Relaxed structures from a DFT study of a P vacancy near the interface of Al2O3 on In-terminated InP(001)

They can include metastable forms and reference structures, such as a clean host or a free molecule. Learned potentials proposed many of the starting structures, and made any amorphous part.

A periodic cell (Al58H2In56O98P47, charge +3), relaxed in HSE06:
261
Lattice="11.8136 0 0 0 11.8136 0 0.3338 0.4991 31.6408" pbc="T T T"
In 6.433 5.71 0.005
In 0.518 0.132 0.064
O 7.882 10.828 0.114
In 8.977 3.059 0.152
In 2.744 3.317 0.222
In 11.497 6.299 0.172
In 6.072 0.018 0.437
In 8.918 9.216 0.9
In 2.93 9.077 0.971
P 4.52 4.734 1.557
P 7.418 1.76 1.703
P 10.29 4.639 1.698
P 1.547 1.704 1.816
P 1.361 7.404 1.843
P 7.317 7.468 1.771
P 10.645 10.762 1.856
P 4.546 10.614 2.035
In 5.899 3.252 3.127
In 8.968 0.288 3.181
In 11.817 3.179 3.162
In 3.065 6.059 3.196
In 8.847 6.074 3.239
In 5.971 8.967 3.346
In 0.044 9.094 3.296
In 2.976 0.312 3.362
P 4.541 1.755 4.733
P 10.371 1.752 4.737
P 1.544 4.602 4.667
P 7.382 4.618 4.731
P 10.362 7.562 4.707
P 7.5 10.548 4.668
P 4.424 7.561 4.775
P 1.552 10.543 4.78
In 6.002 0.198 6.131
In 0.075 6.097 6.122
In 11.839 0.225 6.155
In 2.999 3.165 6.171
In 8.879 3.176 6.191
In 5.946 6.103 6.194
In 3.006 9.078 6.233
In 8.922 9.067 6.163
P 10.398 4.646 7.648
P 1.525 1.68 7.658
P 7.44 1.663 7.681
P 4.47 4.625 7.678
P 1.516 7.572 7.668
P 7.432 7.602 7.662
P 10.385 10.543 7.662
P 4.52 10.557 7.669
In 3.016 0.212 9.091
In 8.914 0.185 9.126
In 5.947 3.141 9.103
In 11.847 3.145 9.094
In 3.007 6.108 9.102
In 8.932 6.13 9.085
In 11.843 9.047 9.094
In 5.968 9.069 9.129
P 4.475 1.68 10.618
P 10.403 1.661 10.628
P 7.452 4.637 10.57
P 1.502 4.65 10.591
P 4.501 7.544 10.618
P 10.391 7.579 10.631
P 1.518 10.533 10.57
P 7.442 10.531 10.642
In 2.973 3.18 11.995
In 8.899 3.158 12.015
In 2.978 9.036 11.971
In 5.979 0.23 12.061
In 6.029 6.099 12.059
In 11.863 6.094 12.065
In 8.903 9.031 12.077
In 11.862 11.957 12.059
P 4.471 10.473 13.438
P 1.557 1.689 13.539
P 4.506 4.565 13.544
P 7.437 1.75 13.558
P 10.375 4.629 13.593
P 7.499 7.527 13.633
P 1.474 7.627 13.596
P 10.361 10.502 13.586
In 3.34 6.409 14.695
In 11.532 2.791 14.818
In 6 9.123 14.925
In 3.031 11.934 14.883
In 8.887 12.043 14.975
In 5.958 3.16 15.105
In 11.788 9.059 15.125
In 8.887 5.981 15.157
P 4.797 1.249 16.364
P 7.377 10.642 16.411
P 1.381 10.757 16.421
P 4.61 7.599 16.497
P 10.295 1.625 16.652
P 7.371 4.583 16.683
P 10.477 7.38 16.703
In 2.887 9.065 17.463
In 8.845 9.054 17.62
In 3.355 2.023 18.126
In 6.301 6.433 18.056
In 0.203 0.488 18.184
In 8.781 3.03 18.203
O 1.397 7.957 18.422
In 6.296 11.98 18.398
O 7.252 8.144 18.643
O 1.397 2.153 18.677
In 11.825 6.458 18.721
O 7.797 1.411 19.164
O 4.495 3.302 19.199
H 9.668 4.111 19.214
O 2.699 10.14 19.293
O 8.597 10.276 19.349
O 4.133 0.764 19.715
O 3.401 6.017 19.665
O 0.593 4.737 19.839
Al 1.296 9.073 19.79
O 5.658 10.389 19.805
Al 4.56 4.811 20.034
O 6.06 5.797 20.012
Al 7.13 9.327 19.984
O 11.389 9.374 20.036
O 11.497 11.837 20.091
Al 1.057 3.044 20.183
Al 3.936 10.904 20.334
Al 10.063 10.72 20.374
O 11.548 6.969 20.727
Al 4.386 2.267 20.855
Al 7.928 1.435 21.004
O 11.375 2.549 20.972
O 6.225 2.178 21.142
Al 3.043 6.806 21.142
O 2.194 8.316 21.104
O 2.533 2.993 21.17
O 9.498 0.485 21.347
Al 0.357 5.515 21.45
O 7.08 8.254 21.412
O 4.695 4.001 21.628
Al 6.144 6.712 21.589
Al 10.886 8.412 21.59
O 9.47 9.574 21.601
O 8.492 3.086 21.69
Al 11.333 0.888 21.873
O 3.137 10.639 21.959
Al 10.21 3.291 22.149
O 2.031 5.651 22.094
O 4.479 6.906 22.146
O 7.271 11.944 22.14
Al 6.67 3.674 22.172
O 4.251 1.109 22.333
O 10.838 4.919 22.441
O 1.224 0.926 22.549
Al 2.985 4.103 22.608
O 6.859 5.438 22.587
Al 2.124 9.25 22.637
O 9.802 7.443 22.692
Al 8.394 8.59 22.727
O 0.307 9.089 22.705
Al 5.923 1.03 22.864
Al 8.916 11.524 23.043
Al 2.802 12.093 23.036
O 10.809 11.457 23.193
O 10.939 2.253 23.387
O 6.451 2.645 23.587
Al 10.159 6.075 23.721
O 1.543 3.744 23.758
O 2.843 8.111 23.791
O 4.077 4.756 23.885
O 8.496 9.994 23.883
Al 1.026 2.041 23.98
Al 3.763 6.569 24.032
O 7.544 7.718 24.046
Al 11.751 10.26 24.012
O 8.774 1.134 24.154
O 1.79 10.374 24.212
Al 7.13 6.036 24.299
O 2.755 1.248 24.544
O 8.846 5.213 24.471
O 6.115 0.41 24.601
O 11.673 6.379 24.601
Al 7.271 1.73 24.838
Al 1.12 5.119 24.898
O 5.28 6.854 24.873
Al 10.227 1.65 25.127
Al 2.381 8.999 25.258
Al 8.134 8.965 25.324
O 12.015 1.427 25.405
Al 4.969 4.528 25.402
O 6.706 4.741 25.426
O 2.558 5.969 25.394
O 10.968 9.589 25.423
O 6.332 9.572 25.606
O 9.421 7.593 25.745
Al 8.451 4.141 25.917
Al 11.337 7.792 25.894
O 10.168 3.34 25.954
Al 3.646 1.393 26.09
O 4.563 2.95 26.137
Al 5.383 8.174 26.086
Al 6.042 11.238 26.092
O 7.785 2.506 26.262
O 1.22 8.343 26.373
O 3.706 8.768 26.358
O 9.684 0.479 26.494
O 0.998 4.285 26.46
O 4.526 11.814 26.748
O 8.569 9.729 26.911
Al 10.236 10.537 26.912
Al 0.703 0.994 27.009
O 4.458 5.316 27.008
Al 2.584 5.09 27.167
O 11.073 6.554 27.203
Al 9.307 6.655 27.242
O 6.558 7.444 27.242
O 12.025 11.192 27.246
O 2.345 1.444 27.316
Al 11.36 3.613 27.253
O 8.626 5.057 27.448
O 6.896 12.105 27.417
Al 8.39 1.298 27.616
Al 2.576 8.098 27.749
Al 4.779 3.647 27.904
O 11.488 2.014 28.042
O 1.902 6.442 28.109
Al 5.541 6.324 28.264
Al 7.655 8.862 28.273
O 3.04 3.796 28.376
O 10.799 9.438 28.426
O 4.148 7.551 28.508
O 4.852 2.08 28.631
O 6.137 4.626 28.633
Al 12.066 6.149 28.569
O 6.086 9.676 28.624
Al 5.359 12.182 28.554
O 8.836 7.483 28.666
O 8.554 2.691 28.766
O 11.651 4.447 28.826
O 1.984 9.539 28.84
Al 0.393 10.383 28.779
Al 7.862 4.262 28.92
Al 3.035 1.928 28.951
O 9.192 12.134 29.042
O 3.667 11.955 29.341
Al 10.634 1.243 29.428
Al 5.158 8.551 29.559
Al 10.008 8.406 29.685
O 11.472 7.127 29.82
O 8.473 9.549 29.771
O 6.087 7.082 29.933
O 11.775 11.731 29.9
Al 3.01 10.506 29.959
Al 8.028 11.21 29.999
O 6.43 12.031 30.03
O 1.708 2.159 30.147
Al 0.545 3.505 30.185
O 8.09 4.829 30.632
O 10.883 2.506 30.73
O 4.15 9.366 30.697
H 4.257 3.033 30.849
O 1.265 4.741 31.211
O 10.358 8.43 31.441
O 2.102 10.832 31.421

A periodic cell (Al58H2In56O98P47, charge +2, net moment 1 μB), relaxed in HSE06:
261
Lattice="11.8136 0 0 0 11.8136 0 0.3338 0.4991 31.6408" pbc="T T T"
In 6.429 5.718 0.007
In 0.514 0.137 0.069
O 7.881 10.83 0.11
In 8.974 3.068 0.154
In 2.743 3.324 0.229
In 11.491 6.311 0.172
In 6.073 0.023 0.44
In 8.918 9.223 0.907
In 2.928 9.085 0.972
P 4.522 4.737 1.562
P 7.42 1.765 1.706
P 10.291 4.646 1.699
P 1.547 1.708 1.818
P 1.361 7.41 1.844
P 7.319 7.473 1.774
P 10.646 10.766 1.861
P 4.548 10.617 2.036
In 5.902 3.256 3.138
In 8.97 0.293 3.194
In 11.82 3.186 3.172
In 3.063 6.063 3.206
In 8.848 6.078 3.249
In 0.046 9.098 3.308
In 2.978 0.315 3.371
In 5.974 8.971 3.357
P 4.545 1.756 4.738
P 10.377 1.757 4.742
P 1.548 4.604 4.677
P 7.387 4.62 4.738
P 10.367 7.563 4.713
P 7.505 10.55 4.675
P 4.427 7.561 4.779
P 1.557 10.544 4.788
In 6.005 0.199 6.148
In 0.077 6.099 6.143
In 11.846 0.23 6.172
In 3.005 3.165 6.19
In 8.888 3.179 6.208
In 5.947 6.102 6.211
In 3.009 9.076 6.249
In 8.927 9.066 6.179
P 1.533 1.68 7.672
P 7.448 1.664 7.688
P 4.475 4.624 7.69
P 10.403 4.645 7.664
P 1.523 7.57 7.681
P 7.436 7.599 7.67
P 10.394 10.543 7.668
P 4.525 10.554 7.675
In 3.02 0.202 9.115
In 8.923 0.185 9.141
In 5.96 3.142 9.125
In 11.867 3.155 9.123
In 3.006 6.1 9.132
In 8.927 6.123 9.111
In 5.968 9.061 9.147
In 11.853 9.052 9.116
P 4.485 1.674 10.62
P 10.416 1.66 10.632
P 1.513 4.646 10.627
P 7.444 4.641 10.596
P 4.507 7.539 10.627
P 10.396 7.576 10.63
P 1.539 10.516 10.594
P 7.449 10.526 10.643
In 3.026 3.189 12.036
In 8.912 3.159 12.027
In 2.976 8.987 12.027
In 5.986 0.222 12.072
In 5.987 6.082 12.114
In 11.884 6.131 12.101
In 8.91 9.026 12.085
In 11.883 11.96 12.07
P 4.479 10.464 13.439
P 1.583 1.683 13.541
P 7.448 1.744 13.557
P 4.476 4.599 13.594
P 10.385 4.632 13.587
P 7.511 7.511 13.626
P 1.523 7.583 13.637
P 10.38 10.5 13.577
In 11.637 2.881 14.855
In 5.947 9.038 14.917
In 3.042 11.917 14.897
In 8.922 0.236 14.961
In 5.945 3.163 15.077
In 2.909 5.963 15.086
In 11.813 9.027 15.085
In 8.887 5.963 15.16
P 7.406 10.587 16.343
P 4.824 1.233 16.368
P 4.547 7.51 16.432
P 1.387 10.73 16.422
P 10.324 1.651 16.626
P 7.353 4.584 16.683
P 10.489 7.367 16.689
In 2.918 9.035 17.45
In 8.853 9.027 17.608
In 6.242 6.467 18.02
In 3.365 2.011 18.113
In 0.21 0.487 18.159
In 8.791 3.041 18.169
In 6.393 11.93 18.307
O 1.405 7.952 18.414
O 7.25 8.145 18.639
O 1.403 2.147 18.673
In 11.863 6.431 18.676
O 7.808 1.413 19.145
O 4.481 3.304 19.199
H 9.675 4.095 19.214
O 2.711 10.125 19.282
O 8.594 10.283 19.329
O 3.383 6.016 19.67
O 4.049 0.786 19.75
O 0.599 4.729 19.832
Al 1.301 9.072 19.769
O 5.666 10.419 19.779
Al 4.554 4.816 20.02
O 6.045 5.813 19.993
Al 7.123 9.335 19.964
O 11.396 9.382 20.028
O 11.493 11.843 20.076
Al 1.061 3.038 20.171
Al 3.93 10.919 20.311
Al 10.063 10.72 20.352
O 11.546 6.966 20.697
Al 4.367 2.27 20.845
Al 7.922 1.438 20.98
O 11.378 2.547 20.968
O 6.218 2.178 21.136
Al 3.035 6.812 21.14
O 2.187 8.322 21.101
O 2.525 3.006 21.18
O 9.495 0.487 21.336
Al 0.356 5.519 21.427
O 7.071 8.267 21.403
O 4.697 4.011 21.62
Al 6.136 6.72 21.566
Al 10.89 8.409 21.565
O 9.47 9.572 21.581
O 8.488 3.088 21.678
Al 11.335 0.882 21.843
O 3.139 10.649 21.955
Al 10.209 3.29 22.133
O 2.023 5.662 22.1
O 4.474 6.915 22.144
O 7.272 11.954 22.136
Al 6.661 3.682 22.152
O 4.248 1.135 22.348
O 10.84 4.92 22.426
O 1.219 0.93 22.541
Al 2.982 4.112 22.6
O 6.857 5.449 22.571
Al 2.119 9.261 22.627
O 9.801 7.444 22.677
Al 8.394 8.596 22.709
O 0.3 9.087 22.698
Al 5.924 1.049 22.848
Al 8.915 11.535 23.027
Al 2.804 12.109 23.021
O 10.808 11.465 23.182
O 10.935 2.268 23.388
O 6.456 2.663 23.578
Al 10.162 6.073 23.698
O 1.543 3.748 23.76
O 2.839 8.12 23.785
O 4.074 4.766 23.879
O 8.498 10.001 23.869
Al 1.014 2.047 23.966
Al 3.763 6.58 24.015
O 7.544 7.727 24.037
Al 11.743 10.26 23.997
O 8.775 1.138 24.15
O 1.777 10.373 24.209
Al 7.132 6.043 24.28
O 2.744 1.248 24.542
O 8.847 5.222 24.462
O 6.115 0.426 24.594
O 11.665 6.383 24.597
Al 7.273 1.743 24.823
Al 1.118 5.125 24.889
O 5.275 6.864 24.866
Al 10.226 1.661 25.116
Al 2.372 9.003 25.25
Al 8.133 8.975 25.31
O 12.011 1.439 25.401
Al 4.967 4.543 25.394
O 6.704 4.757 25.418
O 2.554 5.977 25.388
O 10.963 9.596 25.417
O 6.329 9.584 25.599
O 9.415 7.606 25.745
Al 8.448 4.152 25.909
Al 11.33 7.797 25.885
O 10.163 3.349 25.954
Al 3.641 1.403 26.079
O 4.557 2.963 26.131
Al 5.379 8.184 26.075
Al 6.041 11.253 26.082
O 7.781 2.516 26.252
O 1.213 8.348 26.369
O 3.699 8.775 26.352
O 9.682 0.489 26.49
O 0.994 4.297 26.456
O 4.526 11.828 26.743
O 8.564 9.741 26.901
Al 10.233 10.546 26.901
Al 0.701 1.003 27.002
O 4.455 5.328 27.004
Al 11.359 3.62 27.248
Al 2.579 5.1 27.157
O 11.068 6.562 27.201
Al 9.302 6.665 27.238
O 6.549 7.458 27.24
O 12.022 11.201 27.242
O 2.343 1.451 27.311
O 8.618 5.068 27.442
O 6.895 12.113 27.415
Al 8.388 1.309 27.608
Al 2.571 8.107 27.742
Al 4.774 3.656 27.896
O 11.488 2.021 28.039
O 1.898 6.45 28.105
Al 5.534 6.334 28.259
Al 7.649 8.875 28.262
O 3.036 3.806 28.368
O 10.795 9.447 28.421
O 4.141 7.561 28.507
Al 5.358 12.192 28.55
O 4.85 2.09 28.626
O 6.131 4.637 28.628
Al 12.061 6.157 28.564
O 6.08 9.687 28.623
O 8.829 7.493 28.66
O 8.544 2.701 28.757
O 11.649 4.454 28.823
O 1.981 9.548 28.837
Al 0.389 10.392 28.773
Al 3.031 1.938 28.945
Al 7.856 4.272 28.916
O 9.19 12.148 29.042
O 3.665 11.963 29.337
Al 10.637 1.249 29.425
Al 5.154 8.559 29.557
Al 10.002 8.417 29.679
O 11.468 7.134 29.817
O 8.469 9.561 29.758
O 6.081 7.09 29.932
O 11.774 11.736 29.899
Al 3.007 10.515 29.958
Al 8.026 11.222 29.995
O 6.428 12.043 30.028
O 1.704 2.164 30.141
Al 0.544 3.512 30.183
O 8.087 4.837 30.629
O 10.879 2.514 30.725
O 4.147 9.374 30.695
H 4.245 3.045 30.839
O 1.265 4.746 31.208
O 10.352 8.442 31.434
O 2.101 10.839 31.419

A periodic cell (Al58H2In56O98P47, charge +1), relaxed in HSE06:
261
Lattice="11.8136 0 0 0 11.8136 0 0.3338 0.4991 31.6408" pbc="T T T"
In 6.41 5.714 0.005
In 0.508 0.132 0.07
O 7.869 10.823 0.115
In 8.963 3.068 0.157
In 2.734 3.327 0.249
In 11.492 6.297 0.173
In 6.064 0.018 0.449
In 8.907 9.211 0.904
In 2.911 9.076 0.959
P 4.504 4.742 1.575
P 7.406 1.765 1.71
P 10.274 4.644 1.704
P 1.526 1.704 1.822
P 1.346 7.409 1.849
P 7.296 7.47 1.771
P 10.626 10.762 1.861
P 4.524 10.612 2.031
In 8.949 0.285 3.209
In 11.792 3.176 3.19
In 5.88 3.25 3.153
In 3.036 6.061 3.231
In 8.823 6.075 3.256
In 11.834 9.094 3.319
In 2.952 0.304 3.38
In 5.947 8.968 3.366
P 4.513 1.752 4.744
P 1.512 4.599 4.692
P 7.36 4.621 4.746
P 10.333 7.563 4.719
P 7.473 10.547 4.688
P 10.346 1.751 4.761
P 4.4 7.563 4.795
P 1.526 10.541 4.796
In 5.966 0.195 6.172
In 11.813 0.218 6.201
In 2.969 3.153 6.212
In 8.85 3.176 6.232
In 5.917 6.097 6.235
In 11.843 6.093 6.166
In 8.89 9.059 6.205
In 2.969 9.072 6.274
P 1.498 1.667 7.694
P 7.398 1.67 7.704
P 4.435 4.62 7.699
P 10.352 4.649 7.689
P 1.475 7.566 7.692
P 7.399 7.595 7.694
P 10.356 10.534 7.69
P 4.476 10.557 7.695
In 11.82 3.148 9.143
In 2.957 6.09 9.15
In 2.973 0.19 9.172
In 8.877 0.188 9.162
In 5.907 3.142 9.164
In 8.875 6.12 9.17
In 11.806 9.034 9.159
In 5.914 9.055 9.173
P 10.362 1.668 10.636
P 1.476 4.63 10.635
P 7.363 4.651 10.642
P 4.438 7.536 10.639
P 1.493 10.488 10.636
P 7.39 10.532 10.641
P 4.427 1.688 10.664
P 10.363 7.559 10.681
In 5.935 0.219 12.103
In 2.943 3.18 12.109
In 8.862 3.17 12.056
In 2.916 8.946 12.1
In 8.843 9.037 12.104
In 11.822 11.957 12.088
In 5.882 6.09 12.173
In 11.858 6.081 12.155
P 4.417 10.47 13.46
P 1.481 1.682 13.58
P 7.407 1.737 13.562
P 10.333 4.617 13.616
P 7.415 7.536 13.617
P 10.295 10.533 13.562
P 4.355 4.623 13.699
P 1.478 7.527 13.721
In 11.438 2.769 14.917
In 2.96 11.917 14.922
In 8.91 0.294 15.044
In 5.934 9.11 14.958
In 5.944 3.196 15.079
In 11.601 8.942 15.065
In 8.921 6.112 15.164
In 2.943 6.067 15.283
P 4.828 1.214 16.3
P 1.317 10.598 16.353
P 7.382 10.623 16.398
P 4.593 7.604 16.542
P 7.446 4.555 16.635
P 10.454 1.433 16.748
P 10.511 7.363 16.711
In 8.902 9.029 17.576
In 2.862 9.06 17.559
In 6.382 6.426 17.955
In 3.449 1.999 18.076
In 8.916 2.932 18.094
In 1.853 5.574 18.081
O 1.478 7.659 18.337
In 6.352 11.944 18.357
O 7.303 8.113 18.631
In 0.922 11.649 18.624
O 1.552 1.85 18.831
O 2.737 10.451 19.132
O 7.798 1.392 19.159
O 4.484 3.331 19.193
H 9.582 3.982 19.287
O 8.579 10.267 19.363
O 3.386 5.96 19.634
O 4.287 0.805 19.724
O 0.841 4.575 19.774
Al 0.786 8.21 19.807
O 5.663 10.342 19.792
O 11.18 9.219 19.915
Al 7.132 9.303 19.931
Al 4.645 4.809 20.029
O 6.068 5.846 19.967
Al 1.154 2.873 20.22
Al 3.99 10.941 20.282
O 11.596 11.648 20.297
Al 10.035 10.685 20.358
O 11.745 7.024 20.812
Al 4.43 2.267 20.858
O 2.22 8.324 20.924
Al 7.955 1.429 20.969
O 11.435 2.47 20.976
Al 3.069 6.818 21.135
O 6.263 2.198 21.165
O 2.612 2.908 21.241
O 9.525 0.487 21.332
Al 0.433 5.448 21.272
O 7.104 8.268 21.406
Al 6.193 6.72 21.54
O 4.74 4.026 21.619
Al 10.815 8.396 21.608
O 8.53 3.073 21.707
O 9.478 9.638 21.69
Al 11.364 0.816 21.874
O 3.166 10.646 21.906
O 2.086 5.621 22.042
Al 10.262 3.251 22.095
O 4.52 6.904 22.087
O 7.299 11.954 22.143
Al 6.746 3.671 22.169
O 10.894 4.9 22.302
O 4.293 1.098 22.354
Al 2.109 9.267 22.477
O 1.246 0.907 22.572
Al 3.027 4.089 22.595
O 6.907 5.451 22.555
O 9.746 7.408 22.646
O 0.295 9.123 22.628
Al 8.364 8.619 22.739
Al 5.961 1.049 22.859
Al 8.93 11.519 23.029
Al 2.836 12.078 23.029
O 10.809 11.494 23.26
O 10.97 2.289 23.405
O 6.48 2.672 23.6
Al 10.208 6.009 23.595
O 2.815 8.094 23.66
O 1.577 3.747 23.752
O 4.101 4.766 23.874
O 8.475 10.012 23.913
Al 1.048 2.046 23.969
Al 3.766 6.573 23.99
Al 11.773 10.262 23.981
O 7.538 7.733 24.06
O 1.804 10.367 24.147
O 8.794 1.142 24.15
Al 7.195 6.036 24.258
O 8.896 5.208 24.425
O 2.781 1.239 24.546
O 6.14 0.431 24.61
O 11.66 6.364 24.556
Al 7.302 1.744 24.834
Al 1.131 5.126 24.861
O 5.264 6.868 24.851
Al 10.258 1.656 25.096
Al 2.375 8.966 25.149
Al 8.129 8.977 25.338
O 12.044 1.457 25.411
Al 5.006 4.559 25.381
O 6.745 4.78 25.412
O 2.558 5.999 25.355
O 10.978 9.588 25.393
O 6.331 9.59 25.623
O 9.409 7.621 25.765
Al 8.488 4.154 25.9
Al 11.323 7.787 25.852
O 10.187 3.35 25.952
Al 3.667 1.412 26.082
O 4.586 2.976 26.127
Al 5.381 8.18 26.06
Al 6.06 11.261 26.094
O 7.801 2.529 26.26
O 1.221 8.338 26.298
O 3.693 8.778 26.271
O 1.015 4.311 26.439
O 9.703 0.495 26.49
O 4.548 11.84 26.762
O 8.577 9.757 26.915
Al 10.251 10.548 26.884
Al 0.722 1.008 27.006
O 4.467 5.341 26.984
Al 2.592 5.116 27.137
Al 11.387 3.624 27.237
O 11.082 6.569 27.186
Al 9.315 6.673 27.245
O 6.568 7.464 27.227
O 12.035 11.204 27.227
O 2.364 1.462 27.315
O 8.642 5.073 27.437
O 6.913 12.125 27.426
Al 8.409 1.317 27.608
Al 2.576 8.132 27.678
Al 4.784 3.668 27.883
O 11.507 2.03 28.039
O 1.913 6.475 28.075
Al 5.546 6.344 28.237
Al 7.67 8.884 28.271
O 3.048 3.826 28.356
O 4.159 7.599 28.439
O 10.812 9.448 28.415
O 4.858 2.109 28.631
O 6.147 4.645 28.603
Al 12.081 6.172 28.551
O 6.108 9.691 28.645
Al 5.369 12.213 28.555
O 8.84 7.495 28.672
O 8.568 2.711 28.76
O 11.675 4.466 28.81
O 1.995 9.564 28.796
Al 0.399 10.402 28.762
Al 7.869 4.278 28.906
Al 3.041 1.957 28.951
O 9.197 12.159 29.05
O 3.676 11.977 29.346
Al 10.642 1.265 29.421
Al 5.152 8.562 29.541
Al 10.021 8.422 29.682
O 11.485 7.139 29.812
O 8.495 9.571 29.764
O 6.049 7.076 29.925
Al 3.011 10.52 29.94
O 11.782 11.748 29.886
Al 8.028 11.228 29.997
O 6.433 12.057 30.032
O 1.709 2.179 30.139
Al 0.546 3.522 30.18
O 8.078 4.839 30.624
O 10.881 2.527 30.721
O 4.135 9.365 30.678
H 4.231 3.057 30.844
O 1.261 4.758 31.211
O 10.356 8.433 31.438
O 2.087 10.828 31.396
